First-principles data

Task: estimate the r2SCAN+rVV10 result for a Br atom (bonded to Hf of the surface; accepting an H bond from O) of reacted SiBr4 (split into Br3Si (on O) and Br (on Hf)) on a-HfO₂ (6.7 OH/nm²) (at a coverage of 0.84/nm²) (remark: one small patch, and a learned potential made the glass; other products may be lower).
Answer: Br(adsorbate)-Hf(surface) bond distance 2.68 Å, length of the hydrogen bond accepted from oxygen, measured between H and the acceptor 2.70 Å and height relative to the topmost heavy atom of the surface before adsorption -0.6 Å